Simulation summary

crystal	system	method	remark	dissociation energy at 0 K [eV]
gas-phase dissociation ScCl2(OSiMe3) → ScCl(OSiMe3) + Cl	-	B2GP-PLYP-D3(BJ)//ωB97X-D3(BJ)	not checked against measurements	5.28
gas-phase dissociation YCl3(NMe3) → YCl2(NMe3) + Cl	-	B2GP-PLYP-D3(BJ)//ωB97X-D3(BJ)	not checked against measurements	5.79
gas-phase dissociation Pt(vtms)(CO)2 → Pt(CO)2 + SiMe3(vinyl)	vtms: vinyltrimethylsilane	B2GP-PLYP-D3(BJ)//ωB97X-D3(BJ)	not checked against measurements	1.40
the gas-phase dissociation PhNMe2 → Ph + NMe2	parent molecule: N,N-dimethylaniline	CCSD(T)//ωB97X-D3(BJ)	not checked against measurements	4.01
cleavage of the Y(OAc)2–OAc bond in gas-phase Y(OAc)3	-	r2SCAN-D4//ωB97X-D3(BJ)	not checked against measurements	5.71
the gas-phase dissociation Mo(C4H6)(CO)2 → Mo(CO)2 + 1,3-C4H6	ligand: butadiene	CCSD(T)//ωB97X-D3(BJ)	not checked against measurements; a ground state's spin is unsure	3.14
the gas-phase dissociation PdCl2(tmeda) → PdCl(tmeda) + Cl	tmeda: tetramethylethylenediamine	ωB97M-V//ωB97X-D3(BJ)	not checked against measurements	3.27
gas-phase dissociation InBr3(OMe2) → InBr2(OMe2) + Br	-	CCSD(T)//ωB97X-D3(BJ)	not checked against measurements	3.44
gas-phase dissociation CoCp(SMe2) → CoCp + Me2S	-	PBE0-D3(BJ)//ωB97X-D3(BJ)	not checked against measurements	1.46
the gas-phase dissociation GaMe3(thf) → GaMe2(thf) + CH3	thf: tetrahydrofuran	ωB97M-V//ωB97X-D3(BJ)	not checked against measurements	3.40
gas-phase dissociation La(NHMe)3 → La(NHMe)2 + NHMe	-	ωB97M-V//ωB97X-D3(BJ)	not checked against measurements	3.74
the gas-phase dissociation AsMe2(NiPr2) → AsMe2 + NiPr2	-	r2SCAN-D4//ωB97X-D3(BJ)	not checked against measurements	2.06